Computed values

When the initial uptake of tricarbonyl(trimethylenemethane)ruthenium after the inhibitor 3-hexyne (100 Pa; a full layer wherever it stays) on clean Ru(0001) surface versus an a-HfO2 surface with 6.7 OH groups per nm² (precursor partial pressure 10 Pa) is calculated with transition-state theory on r2SCAN+rVV10 (no better than guessing on published processes) (remark: this method missed its lab check on sticking probabilities; first steps on ideal surfaces, not a film's selectivity; one patch of a glass that a learned potential made; the limits are for a further step that takes 1 s or no time; this approach missed its lab check on selectivity; uptake on Ru(0001) is rough), the lower limit of log10 r_uptake(Ru(0001)) − log10 r_uptake(HfO2) at 150 °C is -12.0, the lower limit of log10 r_uptake(Ru(0001)) − log10 r_uptake(HfO2) at 250 °C is -9.6, the lower limit of log10 r_uptake(Ru(0001)) − log10 r_uptake(HfO2) at 350 °C is -8.0, the upper limit of the common logarithm of the uptake rate on Ru(0001) divided by that on HfO2, 150 °C is -10.3, the upper limit of the common logarithm of the uptake rate on Ru(0001) divided by that on HfO2, 250 °C is -6.7 and the upper limit of the common logarithm of the uptake rate on Ru(0001) divided by that on HfO2, 350 °C is -5.8.